| compound | symmetry | system | theory | remark | result |
|---|---|---|---|---|---|
| Sb2Se3 | Pnma, No. 62 | neutral missing selenium atom (2-fold site), Sb-rich limit, 40-atom supercell | MACE-MPA-0+D3(BJ) (machine-learned potential) | - | defect formation enthalpy ΔHf 0.76 eV |
| CoMnP | Pnma, No. 62 | - | PBEsol | doubtful: it includes the strain energy of another functional's geometry | formation enthalpy -0.68 eV/atom |
| tetragonal IrV (110) | - | 9.6 Å thin film | vdW-DF-cx | - | work function 4.52 eV |
| N2NbV (11-20) | P3m1, No. 156 | 4.7 Å thin film | PBE | - | surface energy per unit area 1.26 J/m2 |
| NiAs-type MgTe | P63/mmc | Se substituting for Te, 1 in 24 | PBEsol | - | ΔE_sub -0.62 eV |
| PtPdSi2 | P21/m | neutral Si interstitial, 32-atom cell, from the pure elements | PBE | doubtful: it includes the strain energy of another functional's geometry | defect formation enthalpy ΔHf 4.75 eV |
| NbS2 | P4_2/mnm, No. 136 | - | PBE | - | density of states within about 0.2 eV of the Fermi energy 0.496 states/eV per atom |
| GeSe2 (110) | Pa-3, No. 205 | 9.6 Å thin film | r2SCAN | - | ionization energy 4.68 eV |